DFT results

Within r2SCAN+rVV10, one H2O molecule in Si27C18O45H54 model of porous organosilicate glass (SiCOH) with two methyls for every three silicon atoms (saddle-point configuration at the limiting constriction of one cell, centered 2.62 Å from the nearest atom of the unperturbed glass matrix, minimum contact distance 2.50 Å (H to H)) (remark: the glass is a bond-switching model; one of the path's saddles is unconfirmed, so the barrier may be too low) is found to have a molecular Bader charge of 0.00 e, a maximum bond length in the molecule of 0.967 Å, a max. atomic displ. (host atoms) of 0.21 Å and a deformation energy of the glass of 0.01 eV. Within r2SCAN+rVV10, one Cl2 molecule in densified glassy SiO2 (static, min.-energy site, 1 cell, d(center–nearest atom) = 2.48 Å in pristine glass, min. contact d(Cl···O) = 2.78 Å) (remark: the glass is a bond-switching model; for the intact gas, which may also react with the glass) is found to have a molecular Bader charge of -0.01 e, a length of the intramolecular bond (r_intra) of 1.978 Å, a max. atomic displ. (host atoms) of 0.24 Å and a deformation energy of the glass of 0.28 eV.